Computed values

L12-ordered Fe3Pt was studied in GGA-PBE, where its near-Fermi-level density of states (DOS, window half-width ≈ 0.2 eV) equals 1.145 states/eV per atom, its average vF equals 3.176 10⁵ m/s, its electron spin polarization in an energy window around EF equals -37.08 % and its max. atomic spin moment ms equals 2.582 μ_B. Measurements on it find an ordered moment of 2.7 μB (Cu3Au type, for Fe, 4.2 K, atomically ordered). Within GW (G₀W₀@PBE), wurtzite SiC (-1% uniaxial strain along [0001]) is found to have a theoretical Eg of 3.19 eV. When unstrained SiC (2H, P63mc) is measured, the band gap is 3.3 eV (indirect). MnTiO3-II (-1.5% biaxial strain in the (0001) plane) was studied in r2SCAN meta-GGA, where its theoretical Eg equals 1.50 eV. Within GGA-PBE, B2 CoAl (Pm-3m, #221) (at 6 GPa) is found to have a mean atomic volume of 11.2 Å³/atom.